First-principles data

TaN (P-6m2), WC-type structure, in compression along [10-10], other stresses relaxed | r²SCAN | bond distance r_Ta–N (bond stretched most by the load, compressive strain 0%) 2.226 angstrom | bond distance r_Ta–N (bond stretched most by the load, compressive strain 0.8%) 2.226 angstrom | bond distance r_Ta–N (bond stretched most by the load, compressive strain 2%) 2.226 angstrom | bond distance r_Ta–N (bond stretched most by the load, compressive strain 4%) 2.227 angstrom | bond distance r_Ta–N (bond stretched most by the load, compressive strain 6%) 2.228 angstrom | bond distance r_Ta–N (bond stretched most by the load, compressive strain 8%) 2.229 angstrom